single SiS sheet adopting the SnS crystal structure, uniform polarization reversal at fixed lattice; r2SCAN+rVV10 (remark: not checked against measurements; the gap closes away from the polar form, so it's sensitive to the k-mesh); switching barrier 945.27 meV per 4-atom cell
single layer of SnS-type SnSiSeTe with Si and Te in the upper sublayer and Sn and Se in the lower sublayer, uniform polarization reversal at fixed lattice; HSE06 on r2SCAN+rVV10 geometries (remark: not checked against measurements; not at this method's own saddle); switching barrier 137.74 meV per 4-atom cell